| Formula | Symmetry | System | Functional | Remark | Result |
|---|---|---|---|---|---|
| (-111)-oriented monoclinic HfO2 after surface hydroxylation (2.3 × 10¹⁴ terminal and 2.3 × 10¹⁴ bridging OH groups/cm²) | - | O atom (bonded to C and Ti; one of 2 alike) of intact adsorbed Ti(OiPr)4, coverage 0.57 per nm² | HSE06 ΔSCF on r²SCAN+rVV10 geometries | not checked against measurements | ΔE_B(O 1s) relative to O bonded to C and Ti in the free TTIP molecule -0.35 eV |
| Ir | Fm-3m, #225 | Mn_Ir + C_i defect complex, 108-site supercell, 4.32 Å apart, sharing 1 host neighbour, C beside 6 Ir | PBEsol on rescaled r²SCAN geometries | not checked against measurements; the functionals find different magnetic states | pair binding energy (positive when binding is favorable) 0.059 eV |
| wurtzite AlN with Be on 8.33% of the cation sites and Sn on 8.33% of the cation sites | - | stress-free, one quasi-random Al40Be4Sn4N48 cell, uniform polarization reversal through the layered hexagonal structure | r²SCAN+rVV10 | not checked against measurements | ferroelectric switching barrier 254.1 meV per formula unit; end-point energy difference of the switching path (final minus initial) at fixed dopant arrangement 1.1 meV per formula unit; spontaneous polarization P_s (half the switched charge along c) 133.4 μC/cm2 |
| beta-Ga2O3 | C2/m, #12 | H-C pair (H_i–C_O), on the O site with 3 Ga neighbours at a mean 1.91 Å, net spin 1 μB at charge +2 and 0 μB at charge +1, in a metastable form at charge +1 | DD-r²SCAN | it has rearranged away from the named sites; one charge is never the lowest (negative U); such values missed their lab check | vertical emission energy for radiative electron capture at charge state +2 0.65 eV; E_abs for electron photoemission to the conduction band from q = +1 (vertical) 4.42 eV |
| ferroelectric Pca21-phase HfO2 with uncompensated V_O (3.12% of O sites) | - | (111) film at +2% biaxial strain, Hf32O62 cell, uniform polarization reversal with the polar and spacer layers swapping roles | r²SCAN | not checked against measurements | end-point energy difference of the switching path (final minus initial) at fixed dopant arrangement 17.1 meV per formula unit; spontaneous polarization P_s (half the switched charge along c) 46.7 μC/cm2 |
| amorphous indium gallium zinc oxide with an atomic ratio of In:Ga:Zn = 2:1:3 | - | O atom (bonded to 1 In, 1 Ga and 2 Zn; 3.49 Å from the defect) at interstitial H (charge -1; as H on metal; nearest metals Zn at 1.6 Å, Zn at 1.7 Å, Zn at 2.8 Å, Zn at 2.8 Å and Ga at 3.0 Å) | HSE06 on r²SCAN geometries | such values missed their lab check; a learned potential made the glass; usually not the lowest form at this charge | C_Q (e²qQ/h) of ¹⁷O 3.50 MHz |
| F* on Si-terminated IrSi(011) (b < a < c) pre-covered with 5.1 Cl nm⁻² | - | 1.57 nm² cell | rev-vdW-DF2 | this method missed its lab check on clean surfaces | adsorbate binding energy (negative = attractive) -4.69 eV; shift in adsorption energy vs. the clean surface (positive if weaker) 0.83 eV |
| Ru | P6_3/mmc, #194 | Al_Ru + N_i defect complex, 96-site supercell, 3.36 Å apart, sharing 3 host neighbours, N beside 6 Ru | r²SCAN | not checked against measurements; the interaction reaches far, so further shells and periodic images may matter | pair binding energy (positive when binding is favorable) 0.197 eV |
| O vacancy with added NH near the a-HfO2/a-InGa3Zn2O8 interface | - | 0.2 Å into the amorphous HfO2 from interface 1 | HISS | one site in one model; includes a wider rearrangement of the stack; a lower structure may be missing; the passivant doesn't stay bonded at the defect; not checked against measurements | NH binding energy referenced to the free radical (E_F at the valence band edge E_V of amorphous InGa3Zn2O8, positive if favorable) 12.96 eV; energy gained on binding a free NH radical with the Fermi energy at midgap in amorphous InGa3Zn2O8 5.34 eV |
| α-cristobalite SiO2(101) surface with 4.9 single silanols/nm² | - | etch step (*O)SnF3 + H2O(g) → *OH + SnF3(OH)(g) (H2O breaking the last Sn-O back bond; once the site has reacted with 2 HF; Sn in place of the reacting Si atom; the site also has a dative bond to *OH), 1.63 nm² cell | r²SCAN+rVV10 | not checked against measurements | E_ads of the reactant (negative if bound) -1.05 eV; energy of the separated products relative to the separated reactants for the best site found 1.24 eV |
| amorphous indium gallium zinc oxide with an atomic ratio of In:Ga:Zn = 3:2:1 | - | In atom (bonded to 5 O; 3.53 Å from the defect) at an O vacancy (charge +2; the missing O was bonded to 1 In and 2 Ga; nearest metals Ga at 1.7 Å, In at 2.4 Å, Ga at 2.9 Å, Ga at 3.0 Å and In at 3.4 Å) | HSE06 on r²SCAN geometries | such values missed their lab check, which had only other elements; a learned potential made the glass; includes a lasting rearrangement of the glass | ¹¹⁵In C_Q -338 MHz |
| 4H-SiC | - | C-Sc pair (C_i–Sc_Si), on the quasi-cubic site of Si, net spin 0 μB at charge +1 and 1 μB at charge 0 | DD-r²SCAN | such barriers missed their lab check, and real ones can be far lower | Marcus barrier height for electron trapping at the defect with charge +1 0.42 eV; Marcus-theory energy barrier to hole capture, initial charge 0 0.31 eV |